Computed values

ZrCl4 on α-cristobalite SiO2(101) with 2.4 trimethylsiloxy and 2.4 OH groups per nm², not dissociated, surface concentration 0.61E14 cm-2
functional: r²SCAN+rVV10
remark: distant slab atoms move, so it may depend on the cell's size; one of several forms of this termination
d_min(Zr_ads-O_surf): 2.31 Å
shortest O-H···Cl hydrogen bond length, from surface H to acceptor Cl: 2.35 Å
largest change in Zr–Cl bond distance upon adsorption: 0.098 Å